crystal & symmetry & functional & volume [Å³ per atom] \\
\hline
Ag2SrTe2 & P-3m1 & PBEsol & 28.1 \\
MoHfTiC3 & Imm2 & vdW-DF-C09 & 10.8 \\